Calculated properties

With a fit to the RPA's screening (on r2SCAN's bands), we obtain for Cu2BeSiTe4 [I-4] an inverse range of the screening of 1.21 Å⁻¹.